According to PBE0-D3(BJ)//ωB97X-D3(BJ), gaseous Cu(OMe) (name: methoxocopper) (remark: not checked against measurements) has a vertical ionization energy of 8.37 eV, an adiabatic ionization energy of 8.21 eV, a vertical electron affinity of 1.04 eV, an adiabatic electron affinity of 1.11 eV and an anion vertical detachment energy of 1.19 eV.

At the r2SCAN on r2SCAN+rVV10 geometries level, a surface Al atom (bonded to 3 N, and to Cl of the adsorbate; 0.1 Å above the adsorbate-free surface's top heavy atom) beside reacted SiMe3Cl (split into C3H9Si (on Al and N) and Cl (on Al)) on bare AlN (10-10) substrate (adsorbed at a surface density of 1.08 × 10¹⁴ per cm²) (remark: other products may be lower) shows a Bader charge of Al (ground state) of 2.40 e and a Bader charge of Al (with the core hole, counting its charge) of 2.65 e.

At the RPBE level, indium antimonide (F-43m) (under uniaxial tension along [111], all other stress components relaxed) shows a true tensile stress (at 1% tensile strain) of 0.57 GPa, a true tensile stress (at 2.5% tensile strain) of 1.42 GPa, a true tensile stress (at 5% tensile strain) of 2.74 GPa, a true tensile stress (at 7.5% tensile strain) of 3.87 GPa, a true tensile stress (at 10% tensile strain) of 4.81 GPa and a true tensile stress (at 12.5% tensile strain) of 5.44 GPa.

At the hybrid DFT (HSE06) level, oxygen-site phosphorus in IGZO (P2/m) (Ga and Zn ordered in rows, charge 0, spin 1/2, on the O site with 2 Ga and 2 Zn at a mean 2.03 Å, about Cs symmetry, nucleus: In with 6 O at 2.13 to 2.24 Å, 3.44 Å from the atom with the most spin) (remark: this charge is never the stable one; the isotropic part lacks core polarization) shows a principal ¹¹⁵In hyperfine value (smallest in size) of -34.4 MHz, a principal ¹¹⁵In hyperfine value (middle in size) of -34.5 MHz and a principal ¹¹⁵In hyperfine value (largest in size) of -34.7 MHz.

At the r2SCAN on r2SCAN+rVV10 geometries level, a Sn atom (bonded to 4 N, and to 2 Rh of the surface) of intact adsorbed Sn(NMe2)4 on pristine rhodium (111) substrate (adsorbed at a surface density of 1.01 × 10¹⁴ per cm²) (remark: partly dissociated, with a bond stretched by over 18%; at best metastable, as a reacted form is lower) shows a Bader charge of Sn (ground state) of 1.70 e, a Bader charge of Sn (with the core hole, counting its charge) of 1.77 e and an adsorbate's gain of Bader electrons with the core hole (which overstates the charge transfer) of 0.91.

According to optB88-vdW on rev-vdW-DF2 geometries, an ordered monolayer of the carboxylic acid C19H38O2 (R-COOH → RCOO* + ½ H2, R = octadecyl) on pristine (111) facet of Cu (molecular coverage 3.64 nm⁻², 1 per periodic cell) (remark: not checked against measurements; noisy by about 0.05 eV) has a work function of the uncoated surface of 5.08 eV.

At the r2SCAN-D4//ωB97X-D3(BJ) level, the gas-phase dissociative ionization e⁻ + Sc(SiH3)Cl2 → Sc(SiH3)Cl⁺ (rearranged) + Cl + 2 e⁻ (remark: not checked against measurements) shows a thermochemical threshold energy at 0 K of 11.74 eV.

According to rev-vdW-DF2, Cp adsorbed on Mo(110) precovered with 11.4 O per nm² (surface cell area 1.75 nm²) (remark: the layer has a lower arrangement that the search missed) has a shortest bond from adsorbate C to surface Mo of 2.35 Å and a C-C bond length within the adsorbate of 1.43 Å.

At the r2SCAN ΔSCF on HSE06 geometries level, an O atom (bonded to 2 Hf at 2.09 to 2.10 Å and 1 Zr at 2.21 Å; 0.3 Å from the defect's centre; 5.5 Å into the orthorhombic Hf0.5Zr0.5O2 from the interface) at an O vacancy (charge +2; 5.7 Å into the orthorhombic Hf0.5Zr0.5O2 from the interface) in a stack of orthorhombic Hf0.5Zr0.5O2(100) on amorphous SiO2 (remark: atoms' shifts narrowly missed their lab check; one small model of the interface; the alloy is an ordered stand-in; atoms move off their sites; the defect has rebonded away from its first site) shows a core-level O 1s binding-energy shift (relative to the same atom without the defect) of 1.09 eV.

At the rev-vdW-DF2 level, MoO2Cl adsorbed on Si-terminated tetragonal MoSi2(112) (remark: the surface itself rearranges) shows a shortest bond from adsorbate Mo to surface Si of 2.56 Å, a shortest bond from adsorbate Mo to surface Mo of 3.29 Å, a shortest bond from adsorbate O to surface Si of 1.67 Å, a Mo-Cl bond length within the adsorbate of 2.36 Å and a Mo-O bond length within the adsorbate of 1.94 Å.

At the PBE0-D3(BJ) level, the gas-phase reaction BiH2(OEt) → BiH + EtOH shows a magnitude of the transition state's imaginary frequency of 1448 cm-1, a Bi-H distance in the transition state (breaking bond) of 1.864 Å, a Bi-O distance in the transition state (breaking bond) of 2.267 Å and a O-H distance in the transition state (forming bond) of 1.419 Å.

According to ωB97M-V/SMD//B3LYP-D4, the aqueous cleavage of the Si-O bond of Si(CH3)3-OSiH3 (a cluster model of a low-k organosilicate) by H2F3⁻ (3 further explicit waters, etchant at 1 mol/L, direct path with no adduct) (remark: this method missed its lab check) has a gas-phase electronic part of the Gibbs energy barrier at 25 °C of 4.3 kJ/mol, a continuum solvation part of the Gibbs energy barrier at 25 °C of 17.4 kJ/mol, a zero-point part of the Gibbs energy barrier at 25 °C of 2.4 kJ/mol, a thermal enthalpy part of the Gibbs energy barrier at 25 °C of 3.9 kJ/mol and an entropic (-TΔS) part of the Gibbs energy barrier at 25 °C of 48.0 kJ/mol.